Computed values

DFT-r2SCAN predicts that Cu<sub>3</sub>Ru<sub>3</sub>Nb<sub>2</sub> in No. 164 has a near-Fermi-level density of states (DOS, window half-width ≈ 0.4 eV) of 0.558 states/eV per atom. DFT-r2SCAN gives Ta<sub>5</sub>NbS<sub>8</sub> in No. 6 a cell volume per atom of 19 Å³/atom. HISS predicts that the (10-10) facet of Ba<sub>2</sub>MgSn<sub>6</sub> in No. 164 (18.0-Å-thick slab) has a theoretical energy gap of 0.0 eV. PBEsol+DMFT predicts that the (100) surface of ZrMoGe in Pnma (3.5 Å film) has a long-time d-shell moment in the paramagnet (maximum over sites) of 0.160 μ_B, a max. d-shell μ<sub>inst</sub> of 1.811 μ_B and an effective mass enhancement of 1.084. DFT (LDA) gives a tin dopant on a silicon site in copper(II) metasilicate in No. 51 (with 25% tin) (remark: not the ground state; doubtful: the moment doesn't fit the electron count, so bands are partly filled on this k-mesh) a net μ<sub>spin</sub> per cell of 3.722 μ_B and a highest spin moment of any atom of 0.565 μ_B. r2SCAN+SOC predicts that the (11-20) facet of NaLuSe<sub>2</sub> in No. 166 (10.0-Å-thick slab) has a theoretical energy gap of 2.1 eV. DFT-r2SCAN predicts that the (101) facet of RhPt<sub>2</sub>Zn<sub>3</sub> in No. 123 (11.4-Å-thick slab) has a surface energy γ of 2.0 J/m². DFT-HSE06 gives Sc substituting for Y in Y4PdGa12 in Im-3m (12.5% Sc) (remark: doubtful) a near-Fermi-level density of states (DOS, window half-width ≈ 0.4 eV) of 0.203 states/eV per atom. r2SCAN+D3(BJ) gives the (110) facet of Zr<sub>2</sub>PdAl in No. 123 (8.5-Å-thick slab) a near-Fermi-level density of states (DOS, window half-width ≈ 0.2 eV) of 0.948 states/eV per atom. DFT-PBEsol predicts that the (001) facet of Ga<sub>2</sub>Al in No. 123 (12.2-Å-thick slab) (remark: doubtful) has a near-Fermi-level density of states (DOS, window half-width ≈ 0.2 eV) of 0.352 states/eV per atom. DFT-r2SCAN predicts that a thallium dopant on a tin site in ScCuSnSe<sub>2</sub>Te in No. 63 (substituted fraction x = 1/6) has a ΔE<sub>sub</sub> of -0.6 eV. DFT-HSE06 gives a nitrogen dopant on an oxygen site (next to 2 Sn and 2 Zn) in Zn<sub>4</sub>HfSnO<sub>8</sub> in No. 10 (substituted fraction x = 1/16) a theoretical HOMO-LUMO energy gap ΔE<sub>HL</sub> of 2.058 eV, a net μ<sub>spin</sub> per cell of 1 μ_B and a highest spin moment of any atom of 0.667 μ_B.